Simulation summary

compound & space group & case & observed & method & remark & result \\
\hline
Hf2MoO8Zr & No. 38 & neutral O monovacancy (site 4 of 6), 24-atom cell & - & PBE & - & average outward breathing displacement of the defect's nearest neighbours -0.126 Å; maximum host-atom displacement Δr_max 0.873 Å \\
As2GaIn3P2(010) surface & No. 8 & 10.4 Å film & - & PBE & - & VBM depth below vacuum 5.1 eV \\
AsGa3Sb2 & No. 156 & Zn replacing Ga (next to 3 As and 1 Sb), 1 in 12 & - & PBE & doubtful: it includes the strain energy of another functional's geometry & substitution energy E_sub 0.3 eV \\
chalcopyrite CdGeP2 & - & - & formation enthalpy = -97.2 kJ/mol, or -0.252 eV/atom & PET-MAD-S 1.6 (machine-learned potential) & - & formation enthalpy -0.2 eV atom⁻¹ \\